## ordered Ni<sub>3</sub>In<sub>0.5</sub>Ga<sub>0.5</sub> [P4/mmm], point defect Ga<sub>In</sub><sup>×</sup>, 32-site supercell, all Δμ = 0 relative to the elemental phases
DFT (PBEsol) results
defect formation energy: -0.87 eV

## Al<sub>9</sub>CuNiPt<sub>4</sub> [Cm], point defect V<sub>Al</sub><sup>×</sup> (site 1 of 9), 45-site supercell, all Δμ = 0 relative to the elemental phases
r²SCAN+rVV10+SOC results
remark: doubtful: it includes the strain energy of another functional's geometry
defect formation energy: 2.16 eV